With r²SCAN, we obtain for V$_4$RhAu$_3$ (I4/mmm) a C$_{44}$ of 130.6 GPa, a Poisson's ratio (Hill) of 0.295, a longitudinal sound speed in the polycrystalline material of 5.234 km s⁻¹, a transverse sound velocity v$_t$ of the polycrystalline aggregate of 2.820 km s⁻¹ and a Debye temperature (elastic) of 383.1 K.
Calculations on Ga3SbTe2 (P-3m1) with PET-OMat-S (machine-learned potential) yield a C$_{44}$ of 17.15 GPa, a Poisson's ratio (Hill) of 0.365, a longitudinal sound speed in the polycrystalline material of 3.277 km s⁻¹, a transverse sound velocity v$_t$ of the polycrystalline aggregate of 1.510 km s⁻¹ and a Debye temperature (elastic) of 172.5 K.
Calculations on Pb2MgSnTe4 (R3m) with PET-MAD-S 1.6 (machine-learned potential) yield a C$_{44}$ of 30.21 GPa, a Poisson's ratio (Hill) of 0.282, a longitudinal sound speed in the polycrystalline material of 3.123 km s⁻¹, a transverse sound velocity v$_t$ of the polycrystalline aggregate of 1.722 km s⁻¹ and a Debye temperature (elastic) of 179.5 K.
Calculations on La$_4$Y$_2$O$_9$ (P$\bar{3}$m1) with MACE-MPA-0 (machine-learned potential) yield a C$_{44}$ of 61.24 GPa, a Poisson's ratio (Hill) of 0.391, a longitudinal sound speed in the polycrystalline material of 4.920 km s⁻¹, a transverse sound velocity v$_t$ of the polycrystalline aggregate of 2.081 km s⁻¹ and a Debye temperature (elastic) of 280.1 K.
With MACE-MPA-0 (machine-learned potential), we obtain for LaYS$_2$ (P4/mmm) a C$_{44}$ of 25.45 GPa, a Poisson's ratio (Hill) of 0.285, a longitudinal sound speed in the polycrystalline material of 5.246 km s⁻¹, a transverse sound velocity v$_t$ of the polycrystalline aggregate of 2.874 km s⁻¹ and a Debye temperature (elastic) of 333.2 K.
Calculations on Y$_4$CNO$_2$ (I4/mmm) with MACE-MPA-0 (machine-learned potential) yield a C$_{44}$ of 94.56 GPa, a Poisson's ratio (Hill) of 0.218, a longitudinal sound speed in the polycrystalline material of 7.003 km s⁻¹, a transverse sound velocity v$_t$ of the polycrystalline aggregate of 4.208 km s⁻¹ and a Debye temperature (elastic) of 564.0 K.
With HSE06, we obtain for CaRh$_3$InGe (P$\bar{6}$m2) a C$_{44}$ of 73.85 GPa, a Poisson's ratio (Hill) of 0.310, a longitudinal sound speed in the polycrystalline material of 4.995 km s⁻¹, a transverse sound velocity v$_t$ of the polycrystalline aggregate of 2.620 km s⁻¹ and a Debye temperature (elastic) of 329.5 K.
Calculations on Ba$_2$AgAuSb$_2$ (P$\bar{6}$m2) with PET-OMat-S (machine-learned potential) yield a C$_{44}$ of 20.65 GPa, a Poisson's ratio (Hill) of 0.248, a longitudinal sound speed in the polycrystalline material of 3.187 km s⁻¹, a transverse sound velocity v$_t$ of the polycrystalline aggregate of 1.845 km s⁻¹ and a Debye temperature (elastic) of 191.4 K.
Calculations on LiGa$_2$Ge (P4/mmm) with PET-OMat-S (machine-learned potential) yield a C$_{44}$ of 28.44 GPa, a Poisson's ratio (Hill) of 0.348, a longitudinal sound speed in the polycrystalline material of 4.238 km s⁻¹, a transverse sound velocity v$_t$ of the polycrystalline aggregate of 2.046 km s⁻¹ and a Debye temperature (elastic) of 265.0 K.
With SevenNet-0+D3(BJ) (machine-learned potential), we obtain for AlBiCl$_6$ (P312) a C$_{44}$ of 2.35 GPa and a Poisson's ratio (Hill) of 0.318.
Calculations on Sc$_2$CoIn (P4/mmm) with PET-OMat-S (machine-learned potential) yield a C$_{44}$ of 52.49 GPa, a Poisson's ratio (Hill) of 0.276, a longitudinal sound speed in the polycrystalline material of 5.012 km s⁻¹, a transverse sound velocity v$_t$ of the polycrystalline aggregate of 2.789 km s⁻¹ and a Debye temperature (elastic) of 347.2 K.
With PET-MAD-S 1.6 (machine-learned potential), we obtain for PdIr$_2$Si$_2$ (P$\bar{3}$m1) a C$_{44}$ of 58.74 GPa, a Poisson's ratio (Hill) of 0.349, a longitudinal sound speed in the polycrystalline material of 4.728 km s⁻¹, a transverse sound velocity v$_t$ of the polycrystalline aggregate of 2.277 km s⁻¹ and a Debye temperature (elastic) of 313.3 K.
With PET-MAD-S 1.6 (machine-learned potential), we obtain for FrTl$_2$NbSe$_4$ (I$\bar{4}$2m) a C$_{44}$ of 2.68 GPa, a frequency of the highest optical mode at Γ in the computed cell of 313.0 1/cm and a Poisson's ratio (Hill) of 0.346.
With PET-OMat-S (machine-learned potential), we obtain for YAlSn (P$\bar{6}$m2) a C$_{44}$ of 34.41 GPa, a Poisson's ratio (Hill) of 0.337, a longitudinal sound speed in the polycrystalline material of 4.258 km s⁻¹, a transverse sound velocity v$_t$ of the polycrystalline aggregate of 2.110 km s⁻¹ and a Debye temperature (elastic) of 244.5 K.
Calculations on IrPt2 (P-3m1) with PET-OMAD-S (machine-learned potential) yield a C$_{44}$ of 105.4 GPa, a Poisson's ratio (Hill) of 0.331, a longitudinal sound speed in the polycrystalline material of 4.479 km s⁻¹, a transverse sound velocity v$_t$ of the polycrystalline aggregate of 2.251 km s⁻¹ and a Debye temperature (elastic) of 306.8 K.
With PBEsol, we obtain for Al$_5$N$_2$PAs$_2$ (R3m) a C$_{44}$ of 35.90 GPa, a Poisson's ratio (Hill) of 0.323, an empirical Vickers hardness estimate of 5.660 GPa, a longitudinal sound speed in the polycrystalline material of 6.519 km s⁻¹, a transverse sound velocity v$_t$ of the polycrystalline aggregate of 3.333 km s⁻¹ and a Debye temperature (elastic) of 433.1 K.